Simulation summary

Formula	Space group	System	Theory	Remark	Result
MgHgSn₂As₄	I-4	As vacancy defect (Vac_As)	DD-RSH-CAM	-	donor level (0/+) above Ev 0.32 eV; donor level (0/+) below Ec 0.18 eV
EuOsIrSi₂	I-4m2	iridium-193 Mössbauer spectra	r²SCAN	-	nuclear quadrupole splitting of Ir 2.35 mm/s; EFG Vzz (Ir) 15.2 ×10²¹ V/m²; η of the EFG at Ir 0.00
V₃MnAl₂	P4mm	-	r2SCAN + spin-orbit coupling	-	Mn orbital magnetic moment (spin quantization axis along c) 0.012 μB; orbital contribution to the Mn magnetic moment with spins oriented along the a axis 0.012 μB
CuB₂S₄O₁₆	P-1	at 300 K	r²SCAN	-	frequency ω at which the normalized cumulative κL of 100 nm grains reaches 90% 345 1/cm
HgBeS₂	I-42d	-	r²SCAN	-	EFG Vzz (Hg) 13.7 ×10²¹ V/m²; η of the EFG at Hg 0.00; magnitude of e²qQ/h at the Hg site 129 MHz; highest-frequency Hg NQR line 64.3 MHz
La₆AuZn	I4/mmm	-	r²SCAN	-	EFG Vzz (Au) -8.60 ×10²¹ V/m²; η of the EFG at Au 0.00; magnitude of e²qQ/h at the Au site 114 MHz; highest-frequency Au NQR line 56.9 MHz; EFG Vzz (Zn) -2.72 ×10²¹ V/m²; magnitude of e²qQ/h at the Zn site 8.03 MHz
stannite Cu₂HgGeS₄	-	Ge-on-Cu antisite (Ge_Cu)	HSE	further charges may be stable	transition level (+/3+) above Ev 0.22 eV; transition level (+/3+) below Ec 0.87 eV; donor level (0/+) above Ev 1.08 eV; donor level (0/+) below Ec 0.00 eV
Pb/InAlAs₂(001) stack	-	-	r2SCAN with HSE06 band edges	this method failed a lab check: a barrier's change between two contacts on one III–V crystal; this method failed a lab check: a barrier's change between two nitrides or other such compounds on Si or Ge	n-type SBH 0.70 eV; p-type SBH 0.66 eV
Ba₁₄Cu₂In₄N₇	P2/m	-	r2SCAN+rVV10	-	avg. Bader charge (Ba) 1.11 e; avg. Bader charge (Cu) 0.12 e; avg. Bader charge (In) -0.95 e; avg. Bader charge (N) -1.72 e
Ba₄TiN₄	P-1	Ba interstitial (Baᵢ)	r2SCAN with HSE06 band edges	further charges may be stable	classical energy barrier for hole capture by multiphonon emission at charge +1 0.25 eV
TiNb₃C₂As₂	P3m1	-	r²SCAN	-	hull distance 6 meV per atom
RbLiPa2Te5	I4/mcm	-	HSE	-	calculated minimum vertical gap between the valence and conduction bands 0.20 eV
GeO₂	I-4m2	at 300 K	r²SCAN	-	frequency ω at which the normalized cumulative κL of 100 nm grains reaches 50% 70 1/cm; frequency ω at which the normalized cumulative κL of 100 nm grains reaches 90% 178 1/cm
RhPtIn₄	P4/mmm	-	r²SCAN	-	EFG Vzz (Pt) 0.65 ×10²¹ V/m²; η of the EFG at Pt 0.00
SbSiTe₃	R-3	substitutional I impurity at the Te site (I_Te)	HSE	further charges may be stable	transition level (−/+) above Ev 0.82 eV; transition level (−/+) below Ec 0.10 eV
Zr₂NiAs₂	P6₃/mmc	free holes	HSE06 + spin-orbit coupling	-	absolute Seebeck coefficient S(T = 600 K) at doping level N = 1e+21 cm⁻³ -5 μV/K